r²SCAN with HSE06 band edges predicts that N on W's site in Sr3WN4 in Pmn21 (in the growth that favours it most) has an energy of defect formation with the Fermi level at the gap centre of 5.39 eV.
r²SCAN predicts that the (001) surface of Ba3In2O6 in I4/mmm (ending in O over Ba) has an isotropic surface stress f (tensile positive) of 1.5 N/m.
r²SCAN with HSE06 band edges gives a carbon substitutional on oxygen in AlGeO3 in P-31m a transition level ε(0/-) measured from the VBM of 3.15 eV, a transition level ε(0/-) measured down from the CBM of 1.89 eV, a transition level ε(-/2-) measured from the VBM of 4.08 eV and a transition level ε(-/2-) measured down from the CBM of 0.95 eV.
r²SCAN with HSE06 band edges predicts that a magnesium substitutional on indium in InGaO3 in R-3 has a no-phonon line energy for electron trapping by the defect in charge state 0 of 2.29 eV, an E_rel (e⁻ capture at q = 0) of 1.35 eV, an avg. phonon energy (e⁻ capture at q = 0) of 45 meV, a Huang–Rhys factor S (lower bound, electron capture, q = 0) of 29.9, a classical CC-diagram barrier to nonradiative electron trapping by a defect of charge 0 of 0.16 eV and a peak emission energy Eem for electron capture at charge 0 (if radiative) of 0.94 eV.
r²SCAN+rVV10 predicts that C8H7KO2S in P2_1/c has an exfoliation energy (E_exf) of 12.3 meV/Å², an energy per atom required to isolate a layer from the bulk of 9 meV/atom, an ionisation energy I of the free-standing layer of 4.64 eV and a monolayer electron affinity of 1.20 eV.
r²SCAN with HSE06 band edges gives a potassium substitutional on barium in BaCaGa4O8 in Imm2 (remark: further charges may be stable) a number of unpaired electrons per defect of charge 0 of 1 and a number of unpaired electrons per defect of charge -1 of 0.00.
r²SCAN with HSE06 band edges predicts that F on O's site in normal spinel Mg2TiO4 in Fd-3m has an emission FWHM at 300 K for hole capture in charge state 0 of 0.75 eV.
r²SCAN gives the (201) facet of magnesium cobalt hydride (Mg2CoH5) in P4/nmm (outermost layer 2 H (out of CoH4), subsurface half a layer of Mg, CoH2 (out of CoH4) and Mg2H2) an E_surf of 0.8 J/m².
HSE06 predicts that the (10-1) facet of cesium hexachlorotungstate(V) (CsWCl6) in C2/c (outermost layer Cl, subsurface Cl and Cl, from the bulk band edges) has an ionisation energy of 6.6 eV.
HSE06 predicts that a random substitutional alloy of Ca0.75Sr2.25SiO in Pnma has a calculated energy gap including spin-orbit interaction of 0.64 eV and a calculated bandgap bowing coefficient b of 0.16 eV.
r²SCAN gives the YAsP4 (100) surface in P2_1/m (outermost layer Y, subsurface As) an energy of occupied surface states above the valence band maximum of 0.33 eV and an isotropic surface stress f (tensile positive) of -1.4 N/m.
r²SCAN with HSE06 band edges predicts that a lithium substitutional on magnesium in magnesium cyanamide (MgCN2) in P6_3/mmc (growth conditions most conducive to defect formation) (remark: further charges may be stable) has an energy of defect formation with the Fermi level at the gap centre of 0.95 eV.
r²SCAN with HSE06 band edges predicts that a vacant sulfur site in wurtz-stannite Ag2CdGeS4 (Wyckoff position 4b at (0.23, 0.83, 0.88), most favourable chemical potential limit for the defect) (remark: further charges may be stable) has an energy of defect formation with the Fermi level at the gap centre of 1.59 eV.
r²SCAN with HSE06 band edges predicts that a fluorine interstitial in Rb2MoO2F4 in Ama2 (growth conditions most conducive to defect formation) has a formation energy E_f of the defect with charge +1 for a Fermi level at the top of the valence band of 1.04 eV, a formation energy E_f of the defect with charge 0 for a Fermi level at the top of the valence band of 1.96 eV and a formation energy E_f of the defect with charge -1 for a Fermi level at the top of the valence band of 4.74 eV.
r²SCAN+U predicts that the (20-1) facet of trititanium pentoxide (Ti3O5) in C2/m (outermost layer O, subsurface Ti2O2, from the bulk band edges) has a CBM depth below vacuum of 3.1 eV.
r²SCAN predicts that the Nb3Al2C (110) surface in P4_132 (outermost layer 2 Nb, subsurface 2 Al) has a work function of 4.1 eV.
r²SCAN predicts that a random alloy of Y0.75Mg0.25B2 in P6/mmm has a formation enthalpy of -0.5 eV/atom.
r²SCAN predicts that Mn in dilute solid solution in CoSn-type iron monostannide (remark: it replaces Fe) has a heat of solution ΔH_sol at the solubility limit of -0.11 eV, a volume change of 1.8 Å³ per solute atom and an impurity magnetic moment of 3.1 Bohr magnetons.
r²SCAN gives the Ta5Ge3 (001) surface in I4/mcm (outermost layer 2 Ta, subsurface Ge) a work function of 4.1 eV.
HSE06 gives a silver–zinc defect pair (Ag(Zn)–Zn(i)) in wurtzite zinc oxide in P6_3mc an association energy for (Ag(Zn)-Zn(i))^{+} formed from Ag(Zn)^{-} + Zn(i)^{2+} (energy cost of separating the pair) of 2.04 eV.
r²SCAN predicts that the HfCo6Ge6 (0001) surface in P6/mmm (outermost layer half a layer of Ge, subsurface Ge) has an isotropic surface stress f (tensile positive) of 1.8 N/m.
r²SCAN+U+rVV10 predicts that the (101) surface of Cs3CoCl5 in I4/mcm (ending in half a plane of Cl over Cl and Cs, from the bulk band edges) has an ionisation energy of 6.8 eV.
r²SCAN gives the Zr6ON (10-10) surface in R-3 (outermost layer Zr6ON, subsurface Zr6ON) an isotropic surface stress f (tensile positive) of 1.9 N/m.
HSE06 gives the (101) surface of rutile MgF2 in P42/mnm (ending in F over Mg, from the bulk band edges) an ionisation energy of 10.5 eV.